Simulation summary

PBEsol ΔSCF on HSE06 geometries run on SiO2 on the basal planes of 4H-SiC, Si atom (bonded to 3 O at 1.64 to 1.67 Å and 1 Si at 2.63 Å; 1.3 Å from the defect's centre; 3.6 Å into the amorphous SiO2 from the interface at the C face (000-1) of 4H-SiC) at an O vacancy (charge 0; 2.5 Å into the amorphous SiO2 from the interface at the C face (000-1) of 4H-SiC) in a stack (remark: atoms' shifts narrowly missed their lab check; one small model of the interface; the frozen core made Si's shifts 12% too large in test molecules; includes this model's interface dipole) finished: Si 2p CLS vs. the mean BE inside defect-free 4H-SiC = 1.60 eV, initial-state contribution to the Si 2p core-level shift relative to the mean line position inside defect-free 4H-SiC = 0.98 eV, total minus initial-state Si 2p core-level shift, both referenced to the mean line inside defect-free 4H-SiC = 0.62 eV
PBEsol ΔSCF on HSE06 geometries run on Si3N4/Si(001) stack, Si atom (bonded to 4 N at 1.72 Å; 2.3 Å from the defect's centre; 1.0 Å into the amorphous Si3N4 from the interface) at interstitial H (charge 0; spin moment 1 μB; 0.3 Å into the Si from the interface) in a stack (remark: atoms' shifts narrowly missed their lab check; one small model of the interface; the mean of any spin-split line; the H stays a proton, with its electrons on the stack's own atoms; the frozen core made Si's shifts 12% too large in test molecules; includes this model's interface dipole) finished: BE(Si 2p) − mean BE(Si 2p inside defect-free Si) = 1.82 eV
HSE06 ΔSCF run on ZrO2 on SiO2 (both amorphous), Si atom (bonded to 3 O at 1.61 to 1.65 Å and 1 Si at 2.58 Å; 1.4 Å from the defect's centre; 3.4 Å into the amorphous SiO2 from the interface) at an O vacancy (charge 0; 3.1 Å into the amorphous SiO2 from the interface) in a stack (remark: atoms' shifts narrowly missed their lab check; one small model of the interface; the frozen core made Si's shifts 12% too large in test molecules) finished: core-level shift (CLS) of Si 2p from its mean binding energy inside the pristine (defect-free) amorphous SiO2 = -0.39 eV
r²SCAN ΔSCF run on alpha-alumina (R-3c), (Si_Al + La_Al) complex, charge +1, atom: Si with 6 O at 1.81 to 1.84 Å, part of the defect (remark: such values missed their lab check; the frozen core may make Si's shifts 10 to 20% too large) finished: Si 2p core-level binding energy shift relative to substitutional Si on the Al site in charge state +1 = -0.27 eV, initial-state contribution to the Si 2p core-level shift relative to substitutional Si on the Al site in charge state +1 = -0.24 eV, final-state relaxation contribution to the Si 2p BE shift (reference: Si on the Al sublattice at charge +1) = -0.03 eV
r²SCAN ΔSCF on HSE06 geometries run on SiO2 on polar-face GaN, Si atom (bonded to 4 O at 1.61 to 1.63 Å; 2.9 Å from the defect's centre; 5.3 Å into the amorphous SiO2 from the interface at the N face (000-1) of GaN) at an O vacancy (charge +2; 2.7 Å into the amorphous SiO2 from the interface at the N face (000-1) of GaN) in a stack (remark: atoms' shifts narrowly missed their lab check; one small model of the interface; the frozen core made Si's shifts 12% too large in test molecules) finished: Si 2p core-level shift relative to the same atom in the defect-free structure = 0.72 eV
PBEsol ΔSCF on HSE06 geometries run on fully strained Si0.75Ge0.25 on Si(001), Si atom (bonded to 3 Si at 2.36 to 2.43 Å; 2.1 Å from the defect's centre; 7.5 Å into the Si from the other interface) at a Si vacancy (charge -2; 7.5 Å into the Si from the interface) in a stack (remark: atoms' shifts narrowly missed their lab check; one small model of the interface; the frozen core made Si's shifts 12% too large in test molecules; includes this model's interface dipole) finished: Si 2p binding energy minus its average over interior sites of the Si0.75Ge0.25 without the defect = -0.80 eV, Si 2p initial-state shift with respect to the average binding energy in the interior of the Si0.75Ge0.25 without the defect = -0.64 eV, ΔE_B(Si 2p), final-state component, referred to the average line inside the Si0.75Ge0.25 in the defect-free structure = -0.16 eV
r²SCAN ΔSCF on HSE06 geometries run on fully strained Si0.5Ge0.5 on Si(001), Si atom (bonded to 2 Si at 2.33 to 2.36 Å and 2 Ge at 2.39 to 2.43 Å; 3.9 Å from the defect's centre; 4.9 Å into the Si0.5Ge0.5 from the interface) at a Si vacancy (charge -1; spin moment 1 μB; 7.7 Å into the Si0.5Ge0.5 from the interface) in a stack (remark: atoms' shifts narrowly missed their lab check; one small model of the interface; the mean of any spin-split line; the frozen core made Si's shifts 12% too large in test molecules) finished: Si 2p binding energy minus its average over interior sites of the Si0.5Ge0.5 without the defect = -0.38 eV
r²SCAN ΔSCF on HSE06 geometries run on amorphous SiO2 on the (-201) surface of β-Ga2O3, Si atom (bonded to 3 O at 1.60 to 1.64 Å and 1 Si at 2.28 Å; 2.6 Å from the defect's centre; 2.5 Å into the amorphous SiO2 from the interface) at an O vacancy (charge 0; 1.3 Å into the amorphous SiO2 from the interface) in a stack (remark: atoms' shifts narrowly missed their lab check; one small model of the interface; the frozen core made Si's shifts 12% too large in test molecules) finished: core-level shift (CLS) of Si 2p from its mean binding energy inside the pristine (defect-free) amorphous SiO2 = -2.01 eV
PBEsol ΔSCF on HSE06 geometries run on Si0.75Ge0.25(110) strained to Si, with nitrided SiO2 on top, Si atom (bonded to 3 O at 1.60 to 1.61 Å and 1 N at 1.73 Å; bonded to the added O; 0.8 Å into the amorphous SiO2 from the interface) at an N dangling bond (backed by two Si) with O in place of the N (charge 0; 0.1 Å into the amorphous SiO2 from the interface) in a stack (remark: atoms' shifts narrowly missed their lab check; one small model of the interface; the frozen core made Si's shifts 12% too large in test molecules; includes this model's interface dipole) finished: Si 2p binding energy minus its average over interior sites of the Si0.75Ge0.25 without the defect = 2.57 eV, Si 2p initial-state shift with respect to the average binding energy in the interior of the Si0.75Ge0.25 without the defect = 0.92 eV, ΔE_B(Si 2p), final-state component, referred to the average line inside the Si0.75Ge0.25 in the defect-free structure = 1.65 eV
PBEsol ΔSCF on HSE06 geometries run on o-Hf0.5Zr0.5O2(100) on a-SiO2, Si atom (bonded to 3 O at 1.63 to 1.70 Å and 1 Si at 2.40 Å; 1.3 Å from the defect's centre; 0.7 Å into the amorphous SiO2 from the interface) at an O vacancy (charge 0; 1.9 Å into the amorphous SiO2 from the interface) in a stack (remark: atoms' shifts narrowly missed their lab check; one small model of the interface; the alloy is an ordered stand-in; the frozen core made Si's shifts 12% too large in test molecules) finished: core-level shift (CLS) of Si 2p from its mean binding energy inside the pristine (defect-free) amorphous SiO2 = -0.60 eV, initial-state term of the Si 2p XPS chemical shift, measured from the mean peak position within the amorphous SiO2 layer of the model without the defect = 0.29 eV, final-state contribution to the Si 2p core-level shift relative to the mean line inside defect-free amorphous SiO2 = -0.89 eV
PBEsol ΔSCF on HSE06 geometries run on SiO2/Si(110) stack, Si atom (bonded to 1 O at 1.72 Å, 1 H at 1.73 Å and 3 Si at 2.32 to 2.36 Å; bonded to the added H; 1.2 Å into the Si from the interface) at interstitial H (charge -1; 2.6 Å into the Si from the interface) in a stack (remark: atoms' shifts narrowly missed their lab check; one small model of the interface; the frozen core made Si's shifts 12% too large in test molecules) finished: Si 2p core-level shift relative to the same atom in the defect-free structure = -0.93 eV, initial-state term of ΔE_B(Si 2p) relative to the same atom in the defect-free model = -0.84 eV, final-state (screening) contribution to the Si 2p binding energy shift relative to the same atom in the defect-free structure = -0.09 eV
r²SCAN ΔSCF run on 4H-silicon carbide (P6_3mc), (H_i + Ti_Si) complex, 4H polytype, charge +1, on the Si site with 4 C at 1.88 to 1.89 Å, atom: Si with 4 C at 1.84 to 1.98 Å and 1 Ti at 2.57 Å, 2.6 Å from the defect (remark: such values missed their lab check; the frozen core may make Si's shifts 10 to 20% too large) finished: Si 2p XPS chemical shift vs. the equivalent site in the defect-free crystal = 0.59 eV, Si 2p core-level binding energy shift relative to the average over Si sites in the perfect crystal = 0.61 eV, initial-state component of the silicon 2p XPS chemical shift, referenced to the same crystallographic site in the defect-free host = 0.64 eV, core-hole screening component of the silicon 2p XPS chemical shift vs. the same crystallographic site in the defect-free crystal = -0.05 eV
r²SCAN ΔSCF on HSE06 geometries run on HfO2/SiO2 on strained Si0.5Ge0.5(001) with the in-plane lattice constant of Si, Si atom (bonded to 2 Si at 2.40 to 2.44 Å and 1 Ge at 2.46 Å; 0.0 Å from the defect's centre; 0.2 Å into the Si0.5Ge0.5 from the Si0.5Ge0.5/SiO2 interface at the channel's upper face) at a Si dangling bond (backed by two Si and one Ge) (charge -1; 0.2 Å into the Si0.5Ge0.5 from the Si0.5Ge0.5/SiO2 interface at the channel's upper face) in a stack (remark: atoms' shifts narrowly missed their lab check; one small model of the interface; the alloy is an ordered stand-in; the frozen core made Si's shifts 12% too large in test molecules) finished: Si 2p core-level shift relative to the same atom in the defect-free structure = -1.35 eV
r²SCAN ΔSCF on HSE06 geometries run on HfO2/SiO2 on Si0.75Ge0.25(001) strained to Si, Si atom (bonded to 3 Si at 2.31 to 2.33 Å and 1 Ge at 2.37 Å; 4.0 Å from the defect's centre; 6.0 Å into the Si0.75Ge0.25 from the Si0.75Ge0.25/SiO2 interface at the channel's upper face) at C on Si's site with added H (charge 0; spin moment 1 μB; 3.1 Å into the Si0.75Ge0.25 from the Si0.75Ge0.25/SiO2 interface at the channel's upper face) in a stack (remark: atoms' shifts narrowly missed their lab check; one small model of the interface; the alloy is an ordered stand-in; the mean of any spin-split line; the frozen core made Si's shifts 12% too large in test molecules) finished: Si 2p core-level shift relative to the same atom in the defect-free structure = -0.08 eV
PBEsol ΔSCF on r²SCAN geometries run on zinc-blende SiGe (F-43m), Pt on Si's site, an ordered alloy, charge -2, atom: Si with 4 Ge at 2.34 to 2.40 Å, 4.0 Å from the defect (remark: such values missed their lab check; metastable, as the same atoms form a lower defect; the ground state's spin is unsure; one k-point can split like atoms by about 0.3 eV; the frozen core may make Si's shifts 10 to 20% too large) finished: ΔBE(Si 2p) vs. defect-free bulk = -0.64 eV
PBEsol ΔSCF on HSE06 geometries run on SiO2/Si3N4 interface, Si atom (bonded to 1 O at 1.62 Å and 3 N at 1.72 to 1.79 Å; bonded to the added O; 3.1 Å into the amorphous Si3N4 from the interface) at interstitial O (charge 0; 2.4 Å into the amorphous Si3N4 from the interface) in a stack (remark: atoms' shifts narrowly missed their lab check; one small model of the interface; atoms move off their sites; the frozen core made Si's shifts 12% too large in test molecules) finished: core-level shift (CLS) of Si 2p from its mean binding energy inside the pristine (defect-free) amorphous Si3N4 = 0.56 eV, initial-state term of the Si 2p XPS chemical shift, measured from the mean peak position within the amorphous Si3N4 layer of the model without the defect = 0.40 eV, final-state contribution to the Si 2p core-level shift relative to the mean line inside defect-free amorphous Si3N4 = 0.16 eV
LAK ΔSCF on r²SCAN geometries run on metal-insulator-metal structure with Pt(111) electrodes and an amorphous SiO2 dielectric, Si atom (bonded to 4 O at 1.59 to 1.66 Å; 5.0 Å into the amorphous SiO2 from the electrode's outer plane) in a stack (remark: atoms' shifts narrowly missed their lab check; one small model of the interface; the stack has a lower, rebuilt form; the shift's zero is unsure by a few tenths of an eV; the frozen core made Si's shifts 12% too large in test molecules) finished: Si 2p core-electron binding energy shift (ΔCEBE), zeroed at the mean for amorphous SiO2 lying 3 to 5.5 Å from the metal = 0.18 eV
HSE06 ΔSCF run on HfO2/SiO2 gate stack on Si(001), Si atom (bonded to 1 H at 1.49 Å, 2 O at 1.63 Å and 1 Si at 2.44 Å; bonded to the added H; 0.5 Å into the amorphous SiO2 from the Si/SiO2 interface at the channel's upper face) at interstitial H (charge 0; spin moment 1 μB; 1.4 Å into the amorphous SiO2 from the Si/SiO2 interface at the channel's upper face) in a stack (remark: atoms' shifts narrowly missed their lab check; one small model of the interface; the mean of any spin-split line; the frozen core made Si's shifts 12% too large in test molecules) finished: Si 2p core-level shift relative to the same atom in the defect-free structure = 0.14 eV
r²SCAN ΔSCF on HSE06 geometries run on Si3N4 on polar-face GaN, Si atom (bonded to 4 N at 1.69 to 1.81 Å; 1.7 Å from the defect's centre; 3.0 Å into the amorphous Si3N4 from the interface at the N face (000-1) of GaN) at an N vacancy (charge +3; 4.0 Å into the amorphous Si3N4 from the interface at the N face (000-1) of GaN) in a stack (remark: atoms' shifts narrowly missed their lab check; one small model of the interface; the frozen core made Si's shifts 12% too large in test molecules) finished: Si 2p core-level shift relative to the same atom in the defect-free structure = 2.06 eV
r²SCAN ΔSCF on HSE06 geometries run on bilayer model 2 of a-SiO2 on top of a-InGaZnO4, Si atom (bonded to 4 O at 1.59 to 1.68 Å; 2.8 Å from the defect's centre; 3.6 Å into the amorphous SiO2 from the interface) at an O vacancy (charge +2; 2.9 Å into the amorphous SiO2 from the interface) in a stack (remark: atoms' shifts narrowly missed their lab check; one small model of the interface; includes a wider rearrangement of the stack; atoms move off their sites; the frozen core made Si's shifts 12% too large in test molecules) finished: core-level shift (CLS) of Si 2p from its mean binding energy inside the pristine (defect-free) amorphous SiO2 = 0.99 eV
PBEsol ΔSCF on HSE06 geometries run on film of SiO2 on (001) Si0.5Ge0.5 fully strained to Si, Si atom (bonded to 1 O at 1.68 Å, 1 Ge at 2.40 Å and 1 Si at 2.41 Å; 1.4 Å from the defect's centre; 0.6 Å into the Si0.5Ge0.5 from the interface) at an O vacancy (charge 0; 0.2 Å into the Si0.5Ge0.5 from the interface) in a stack (remark: atoms' shifts narrowly missed their lab check; one small model of the interface; the alloy is an ordered stand-in; the frozen core made Si's shifts 12% too large in test molecules) finished: Si 2p binding energy minus its average over interior sites of the Si0.5Ge0.5 without the defect = 1.19 eV, Si 2p initial-state shift with respect to the average binding energy in the interior of the Si0.5Ge0.5 without the defect = 1.09 eV, ΔE_B(Si 2p), final-state component, referred to the average line inside the Si0.5Ge0.5 in the defect-free structure = 0.10 eV
HSE06 ΔSCF run on Al2O3/Si(001) stack, Si atom (bonded to 1 H at 1.59 Å and 3 Si at 2.33 to 2.34 Å; bonded to the added H; 8.4 Å into the Si from the other interface) at interstitial H (charge +1; 7.8 Å into the Si from the interface) in a stack (remark: atoms' shifts narrowly missed their lab check; one small model of the interface; the frozen core made Si's shifts 12% too large in test molecules) finished: Si 2p core-level shift relative to the same atom in the defect-free structure = 1.13 eV
PBEsol ΔSCF on HSE06+D3(BJ) geometries run on a-SiO2 on monolayer MoS2, Si atom (bonded to 3 O at 1.61 to 1.66 Å and 1 Si at 2.35 Å; 1.3 Å from the defect's centre; 2.0 Å into the amorphous SiO2 from the interface) at an O vacancy (charge 0; 1.8 Å into the amorphous SiO2 from the interface) in a stack (remark: atoms' shifts narrowly missed their lab check; one small model of the interface; the frozen core made Si's shifts 12% too large in test molecules) finished: core-level shift (CLS) of Si 2p from its mean binding energy inside the pristine (defect-free) amorphous SiO2 = -1.11 eV, initial-state term of the Si 2p XPS chemical shift, measured from the mean peak position within the amorphous SiO2 layer of the model without the defect = -0.45 eV, final-state contribution to the Si 2p core-level shift relative to the mean line inside defect-free amorphous SiO2 = -0.66 eV
r²SCAN ΔSCF on HSE06 geometries run on Hf0.5Zr0.5O2/SiO2 gate stack on Si(001), Si atom (bonded to 1 H at 1.45 Å and 3 O at 1.59 to 1.69 Å; bonded to the added H; 2.3 Å into the amorphous SiO2 from the SiO2/Hf0.5Zr0.5O2 interface nearest the channel's lower face) at interstitial H (charge -1; 2.5 Å into the amorphous SiO2 from the SiO2/Hf0.5Zr0.5O2 interface nearest the channel's lower face) in a stack (remark: atoms' shifts narrowly missed their lab check; one small model of the interface; atoms move off their sites; the frozen core made Si's shifts 12% too large in test molecules) finished: Si 2p core-level shift relative to the same atom in the defect-free structure = -1.21 eV